- silver tetrachlorogallate [P-1]: r2SCAN+D3(BJ) (remark: doubtful) hole mass (harmonic mean over directions) 5.499 m_e
- CH2ClI [Pna21], at 4 GPa: r2SCAN+D4 hole mass (harmonic mean over directions) 1.291 m_e
- Ba<sub>2</sub>BiI [R-3m]: GGA-PBEsol hole mass (harmonic mean over directions) 0.449 m_e, shear modulus (Hill average) 12.12 GPa, Young's modulus (Hill average) 30.60 GPa, elastic constant C11 41.46 GPa, elastic constant C12 13.53 GPa
- ZnAlPSe [R3m]: PBEsol+U hole mass (harmonic mean over directions) 0.309 m_e
- Ba<sub>2</sub>La<sub>2</sub>O<sub>5</sub> [P4/mmm], in the Ba<sub>2</sub>Y<sub>2</sub>O<sub>5</sub> lattice: TM (remark: doubtful) hole mass (harmonic mean over directions) 1.072 m_e
- ordered Al<sub>0.25</sub>Ga<sub>0.75</sub>SI [Cm]: DFT-LDA hole mass (harmonic mean over directions) 0.708 m_e
- Ag3InAl2Se6 [I-42d]: GGA-PBEsol hole mass (harmonic mean over directions) 0.237 m_e, energy relative to the I-4 order 0.896 meV/atom
- C<sub>4</sub>H<sub>5</sub>BrN<sub>2</sub>O [P-1]: r2SCAN+D3(BJ) hole mass (harmonic mean over directions) 3.207 m_e
- wolframite-type MgWO4 [P2/c], -0.5% biaxial strain in the (001) plane: HSE06 hybrid DFT (remark: doubtful) hole mass (harmonic mean over directions) 2.326 m_e
- scandium fluoride [P6<sub>3</sub>/mmc]: BEEF-vdW hole mass (harmonic mean over directions) 2.429 m_e
- C3H3IO2 [Cmce], at 1 GPa: rVV10 hole mass (harmonic mean over directions) 2.465 m_e
- silicon tetrabromide [I-43m], external pressure of 2 GPa: DFT-LDA hole mass (harmonic mean over directions) 1.139 m_e